With HSE06 (relaxed in HSE06), we obtain for a substitutional fluorine impurity (F_O) in an amorphous oxide of In and Ga in the atomic ratio 2:1 (O site, original bond lengths 1.81 Å (Ga), 2.14 Å (In), 2.28 Å (In), Fermi energy at the CBM, relative to ½F2 and ½O2) (remark: a learned potential made the glass; not checked against measurements; one site in one model) an energy required to form the defect in charge state +1 of -1.53 eV and an energy required to form the defect in charge state -1 of 1.53 eV.

Calculations on cyclo[C(CH2CH3)CH2CH2CH2CH2] adsorbed on Ni/Si-terminated NiSi(010) (axes b < a < c) with rev-vdW-DF2 (remark: this method missed its lab check) yield a formation energy (reference species: CH4(g), H2(g)) of 4.12 eV.

Calculations on CHCHC adsorbed on the Hf/N termination of HfN(100) with r2SCAN+rVV10//rev-vdW-DF2 (remark: the same calculation in rev-vdW-DF2 missed its lab check; the program warned about an electronic state) yield a formation energy (reference species: CH4(g), H2(g)) of 4.42 eV.

With HISS, we obtain for an interstitial O2 in amorphous InGaZnO_x (In:Ga:Zn = 5:1:6) (at a site beside a void where it rests at charge 0 as a triplet O2 molecule, with O bonded to In at 2.64 Å, and O bonded to Zn at 2.29 Å, Zn at 2.38 Å, Fermi level at the conduction band minimum, against O2 gas) (remark: a learned potential made the glass; not checked against measurements, and a related check on crystals missed; without dispersion; one site in one model) an energy required to form the defect in charge state 0 of 1.41 eV.

With HSE06 (relaxed in HSE06), we obtain for interstitial O in amorphous In-Ga-Zn oxide (In:Ga:Zn = 1:4:1) (at a site where it rests at charge 0 as a peroxide ion, with O bonded to Ga at 1.92 Å, Ga at 1.95 Å, and O bonded to Ga at 2.03 Å, Zn at 2.06 Å, Fermi level at the conduction band minimum, against ½O2) (remark: a learned potential made the glass; not checked against measurements, and a related check on crystals missed; one site in one model) an energy required to form the defect in charge state 0 of 0.76 eV, an energy required to form the defect in charge state -1 of 0.06 eV and an energy required to form the defect in charge state -2 of -1.26 eV.

With r2SCAN+rVV10//rev-vdW-DF2, we obtain for CH3CH2C(C)(O)CHCC on Ru(10-15) (remark: the same calculation in rev-vdW-DF2 missed its lab check) a formation energy relative to CH4(g), H2O(g) and H2(g) of 6.24 eV.

Calculations on CH3CNHCH on Rh(111) with optB88-vdW//rev-vdW-DF2 (remark: the same calculation in rev-vdW-DF2 missed its lab check) yield a formation energy relative to CH4(g), NH3(g) and H2(g) of 2.48 eV.

With optB88-vdW//rev-vdW-DF2, we obtain for Ni(CH2CHCH2)(CH2CHCH) adsorbed on Ni(111) (remark: the same calculation in rev-vdW-DF2 missed its lab check) a formation energy relative to Ni(s), CH4(g) and H2(g) of 5.34 eV.

Calculations on low-density amorphous InGaZnO4 (mass density 5.53 g/cm³) containing an Cl_i defect (at a site hosting a chloride anion at q = -1, Cl coordinated to two Zn (2.24 Å, 2.36 Å), E_F = E_C, ½Cl2 reference) with DD-PBE0 (remark: a learned potential made the glass; not checked against measurements; one site in one model) yield an energy required to form the defect in charge state -1 of -1.79 eV.

With r2SCAN+rVV10//rev-vdW-DF2, we obtain for Al(C2H5)3Br adsorbed on the Al-terminated (110) surface of γ-TiAl (remark: the same calculation in rev-vdW-DF2 missed its lab check; the slab's lower magnetic state isn't used) a formation energy taking Al(s), HBr(g), CH4(g) and H2(g) as the reference states of 2.30 eV.

With optB88-vdW//rev-vdW-DF2, we obtain for SiF2I/TaSi2(10-12) (Si-terminated) (remark: the same calculation in rev-vdW-DF2 missed its lab check) a formation energy relative to HF(g), SiH4(g), HI(g) and H2(g) of -4.29 eV.

Calculations on SiHBr2/NbSi2(10-12) (Si-terminated) with rev-vdW-DF2 (remark: this method missed its lab check; some starts fell apart, so it may be short-lived) yield a formation energy relative to HBr(g), SiH4(g) and H2(g) of -2.53 eV.

Calculations on Ti(CH3CH(CH3)O)3 adsorbed on Si-terminated C49-TiSi2(021) (axes a < c < b) with RPBE//rev-vdW-DF2 (remark: the same calculation in rev-vdW-DF2 missed its lab check) yield a formation energy taking Ti(s), CH4(g), H2O(g) and H2(g) as the reference states of 4.89 eV.

With HISS, we obtain for interstitial molecular N2 in amorphous indium zinc oxide (In:Zn = 1:1) (at a site beside a void where it rests at charge 0 as an N2 molecule, with N bonded to Zn at 2.37 Å, and N bonded to Zn at 2.17 Å, Zn at 2.36 Å, Fermi level at the conduction band minimum, against N2 gas) (remark: a learned potential made the glass; not checked against measurements; without dispersion; one site in one model) an energy required to form the defect in charge state 0 of 2.63 eV.

With optB88-vdW//rev-vdW-DF2, we obtain for Mo(CH2CHCH2) on Mo(111) (remark: the same calculation in rev-vdW-DF2 missed its lab check) a formation energy relative to Mo(s), CH4(g) and H2(g) of 1.54 eV.

Calculations on CH3C(CH2)NH/NiSi2(111) (Si-terminated) with rev-vdW-DF2 (remark: this method missed its lab check) yield a formation energy relative to CH4(g), NH3(g) and H2(g) of 2.07 eV.